In substituting for Al (site 2 of 3) in Al4CO4 [Cmc21] (1 in 24) was studied in GW (G₀W₀@r2SCAN), where its calculated widest gap near the Fermi level equals 5.633 eV and its calculated gap between filled and empty levels equals 5.633 eV.
Within HSE12, a Rh_Zr center in tetragonal Zr2Si [I4/mcm, #140] (site fraction 1/16) is found to have a density of states within about 0.4 eV of the Fermi level of 0.392 states/eV per atom.
La2CuAl6Si4 [R-3m] was studied in HISS, where its density of states within about 0.4 eV of the Fermi level equals 0.226 states/eV per atom.
Within r2SCAN+SOC, a neutral V_Hf center in rhombohedral Sc4HfN4 [R-3m, #166] (relative to the pure elements, supercell of 36 atoms) (remark: doubtful: it includes the strain energy of another functional's geometry) is found to have a defect formation energy of 3.9 eV.
Within HSE06, the (1 0 0) tetragonal AgCuAl2S4 surface [I-42m, #121] (thickness t = 13.3 Å) is found to have an electron affinity of 4.9 eV.
tetragonal Pt8Ni [I4/mmm, #139] was studied in MEAM (force field), where its elastic constant C44 equals 81.05 GPa, its Poisson's ratio (Hill average) equals 0.388, its longitudinal speed of sound in a polycrystal equals 4.237 km/s, its transverse speed of sound in a polycrystal equals 1.813 km/s and its elastic Debye temperature equals 249.4 K.
Within PBEsol, the (0 0 1) monoclinic TaPt3Ni surface [C2/c, #15] (thickness t = 8.9 Å) is found to have a density of states within about 0.2 eV of the Fermi level of 1.024 states/eV per atom.
orthorhombic Ti5Sb [Cmmm, #65] was studied in TM (remark: doubtful: it includes the strain energy of another functional's geometry), where its energy of formation equals -0.3 eV/atom.